formula; symmetry; case; method; ¹¹B nuclear quadrupole coupling eQV_zz/h [MHz]; spin-up minus spin-down electron count in the atom's Voronoi cell [electrons]
cubic BN (boron nitride); F-43m, No. 216; substitutional cobalt impurity at the boron site, charge -1, spin 3/2, about Td symmetry, nucleus: B with 4 N at 1.56 to 1.57 Å, 3.61 Å from the atom with the most spin, mean of 6 alike; r2SCAN on HSE06 geometries; -0.18; 0.000